Calculated properties

zinc-blende GaAs (F-43m), O on As's site next to interstitial H, net spin 0 μB at charge +2 and 1 μB at charge +1; r2SCAN meta-GGA (remark: one charge is never the lowest (negative U); other motions may carry the capture; one vibration describes it poorly; such barriers missed their lab check, and real ones can be far lower); Marcus capture barrier (electron capture at charge +2): 0.02 eV
zinc-blende ZnS, sulfur vacancy, μ_tot(q = +2) = 0 μB, μ_tot(q = +1) = 1 μB; HSE06 hybrid DFT (remark: one charge is never the lowest (negative U); such barriers missed their lab check, and real ones can be far lower); Marcus capture barrier (electron capture at charge +2): 0.02 eV; Marcus capture barrier (hole capture at charge +1): 0.25 eV
4H-SiC (P6_3mc, #186), pair made of phosphorus incorporated on the carbon sublattice and arsenic incorporated on the silicon sublattice, on a hexagonal C lattice site and a quasi-cubic Si lattice site, total spin moment 1 μB in the +1 charge state and 0 μB in the 0 charge state; r2SCAN meta-GGA (remark: one charge is never the lowest (negative U); the same atoms are lower as another defect; such barriers missed their lab check, and real ones can be far lower); Marcus capture barrier (electron capture at charge +1): 0.00 eV; classical capture barrier from the configuration-coordinate curves (hole capture at charge 0): 1.27 eV; Marcus capture barrier (hole capture at charge 0): 1.01 eV
monoclinic ZrO2, iron incorporated on the zirconium sublattice, μ_tot(q = +2) = 6 μB, μ_tot(q = +1) = 5 μB; HSE06 hybrid DFT (remark: the host also self-traps holes; from an extrapolated curve; such barriers missed their lab check, and real ones can be far lower); Marcus capture barrier (hole capture at charge +1): 0.11 eV
sinoite (Si2N2O), iron incorporated on the silicon sublattice, μ_tot(q = 0) = 4 μB, μ_tot(q = -1) = 5 μB; r2SCAN meta-GGA (remark: such barriers missed their lab check, and real ones can be far lower); Marcus capture barrier (hole capture at charge -1): 0.03 eV
rutile TiO2, cobalt incorporated on the titanium sublattice, μ_tot(q = +1) = 2 μB, μ_tot(q = 0) = 1 μB; DD-r2SCAN (remark: one charge is never the lowest (negative U); the same atoms are lower as another defect; depends on the cell's size; from an extrapolated curve; such barriers missed their lab check, and real ones can be far lower); Marcus capture barrier (electron capture at charge +1): 0.77 eV
MgO (Fm-3m), N on O's site, net spin 2 μB at charge +1 and 1 μB at charge 0; DD-r2SCAN (remark: such barriers missed their lab check, and real ones can be far lower); Marcus capture barrier (hole capture at charge 0): 0.13 eV
Si, pair made of a carbon interstitial defect and zinc on a lattice site, total magnetic moment 0 μB for q = 0 and 1 μB for q = -1, metastable configuration at q = -1; r2SCAN meta-GGA (remark: it has rearranged away from the named sites; the same atoms are lower as another defect; one charge would lose its carrier to a band; such barriers missed their lab check, and real ones can be far lower); Marcus capture barrier (electron capture at charge 0): 0.09 eV